DFT results

DD-PBE0 on HSE06 geometries run on alpha-quartz SiO2 (P3221), Ir on Si's site, charge +2, spin 1/2, about C2 symmetry, nucleus: O with 1 Si at 1.74 Å and 1 Ir at 1.77 Å, 1.77 Å from the atom with the most spin, mean of 2 alike finished: isotropic ¹⁷O hyperfine coupling a = -15.4 MHz, axial ¹⁷O hyperfine coupling b (A∥ = a + 2b) = -25.3 MHz, quadrupole coupling eQVzz/h of ¹⁷O = -7.83 MHz, net spin on the atom (in its Voronoi cell) = 0.118 electrons